Calculated properties

Calculations on the reaction Ge (adatom) + Sb (top layer) → Ge (top layer) + Sb (adatom) (incorporation of an adatom) on clean Si(001)-2×1, with its top layer of Sb (2.36 nm² cell) with r2SCAN+rVV10 (remark: not checked against measurements; includes a rearrangement of the surface) yield an incorporation energy (negative if favourable) of 0.12 eV.

With rev-vdW-DF2//r2SCAN+rVV10, we obtain for the reaction Ga (adatom) + Si (top layer) → Ga (top layer) + Si (adatom) (incorporation of an adatom) on clean Si(001)-2x1 with its in-plane lattice constant changed by +3.0% (2.51 nm² cell) (remark: not checked against measurements; a bare dimer is flat rather than buckled in some state; includes a rearrangement of the surface; on this stretched face a flat dimer may be lower) an incorporation energy (negative if favourable) of 0.33 eV.

Calculations on the reaction C (adatom) + Ge (top layer) → C (top layer) + Ge (adatom) (incorporation of an adatom) on adsorbate-free Ge-terminated Si(001) surface with 2×1 periodicity (2.36 nm² cell) with r2SCAN+rVV10 (remark: not checked against measurements; includes a rearrangement of the surface) yield an incorporation energy (negative if favourable) of -1.55 eV.

With RPBE//r2SCAN+rVV10, we obtain for the reaction Ge (adatom) + Al (top layer) → Ge (top layer) + Al (adatom) (incorporation of an adatom) on unpassivated clean AlN(10-10) surface (1.23 nm² cell) (remark: not checked against measurements) an incorporation energy (negative if favourable) of 1.22 eV.

Calculations on the reaction Ge (adatom) + In (top layer) → Ge (top layer) + In (adatom) (incorporation of an adatom) on clean InN(10-10) (1.61 nm² cell) with HSE06-D3(BJ)//r2SCAN+rVV10 (remark: not checked against measurements; includes a rearrangement of the surface) yield an incorporation energy (negative if favourable) of -1.04 eV.

With RPBE//r2SCAN+rVV10, we obtain for the reaction Sb (adatom) + Si (top layer) → Sb (top layer) + Si (adatom) (incorporation of an adatom) on clean Si(001)-2×1, strained by +3.0% in its plane (2.51 nm² cell) (remark: not checked against measurements; a bare dimer is flat rather than buckled in some state; on this stretched face a flat dimer may be lower) an incorporation energy (negative if favourable) of -0.06 eV.

Calculations on the reaction Te (adatom) + Si (top layer) → Te (top layer) + Si (adatom) (incorporation of an adatom) on clean silicon (001) surface with a 2×1 reconstruction (2.36 nm² cell) with RPBE//r2SCAN+rVV10 (remark: not checked against measurements) yield an incorporation energy (negative if favourable) of 0.48 eV.

With r2SCAN+rVV10, we obtain for the reaction Mg (adatom) + Ga (top layer) → Mg (top layer) + Ga (adatom) (incorporation of an adatom) on clean GaN(11-20) (1.14 nm² cell) (remark: not checked against measurements) an incorporation energy (negative if favourable) of -0.78 eV.

Calculations on the reaction Pb (adatom) + Ge (top layer) → Pb (top layer) + Ge (adatom) (incorporation of an adatom) on clean Si(001)-2×1, with its top layer of Ge (2.36 nm² cell) with rev-vdW-DF2//r2SCAN+rVV10 (remark: not checked against measurements) yield an incorporation energy (negative if favourable) of 0.33 eV.

Calculations on the reaction Ge (adatom) + As (top layer) → Ge (top layer) + As (adatom) (incorporation of an adatom) on adsorbate-free As-terminated Si(001) surface with 2×1 periodicity (2.36 nm² cell) with rev-vdW-DF2//r2SCAN+rVV10 (remark: not checked against measurements; includes a rearrangement of the surface) yield an incorporation energy (negative if favourable) of 0.65 eV.

With ωB97M-V//r2SCAN+rVV10, we obtain for the reaction Si (adatom) + Ga (top layer) → Si (top layer) + Ga (adatom) (incorporation of an adatom) on clean GaN(11-20) (1.14 nm² cell) (remark: not checked against measurements) an incorporation energy (negative if favourable) of -2.27 eV.

Calculations on the reaction Sn (adatom) + Si (top layer) → Sn (top layer) + Si (adatom) (incorporation of an adatom) on clean Si(001)-2x1 with its in-plane lattice constant changed by +1.5% (2.44 nm² cell) with HSE06-D3(BJ)//r2SCAN+rVV10 (remark: not checked against measurements) yield an incorporation energy (negative if favourable) of 0.20 eV.

With r2SCAN+rVV10, we obtain for the reaction P (adatom) + Si (top layer) → P (top layer) + Si (adatom) (incorporation of an adatom) on clean Si(001)-2×1, strained by −3.0% in its plane (2.22 nm² cell) (remark: not checked against measurements) an incorporation energy (negative if favourable) of -0.50 eV.

Calculations on the reaction P (adatom) + As (top layer) → P (top layer) + As (adatom) (incorporation of an adatom) on clean GaAs(110) (1.35 nm² cell) with r2SCAN+rVV10 (remark: not checked against measurements) yield an incorporation energy (negative if favourable) of -0.15 eV.